We ran r2SCAN+rVV10 on RhIrTe4 (P2/m) and found that its layer spacing in the crystal is 5.42 Å and its shortest contact between layers is 3.49 Å.